Crystal  Symmetry  Case  Functional  Remark  ²⁷Al CQ [MHz]  Atomic spin population (Voronoi partitioning) [electrons]
wurtzite AlN  P63mc  S on N's site next to S on N's site, charge -1, spin 1/2, about Cs symmetry, nucleus: Al with 4 N at 1.88 to 1.91 Å, 3.27 Å from the atom with the most spin  DD-PBE0 on HSE06 geometries  -  -2.78  0.010
alpha-Al2O3  R-3c  Hf on Al's site next to Zn on Al's site, charge +1, spin 1/2, about C1 symmetry, nucleus: Al with 6 O at 1.83 to 1.99 Å, 1.95 Å from the atom with the most spin  PBEsol on HSE06 geometries  HSE06, which gave the structure, may spread the hole too far  2.94  -0.001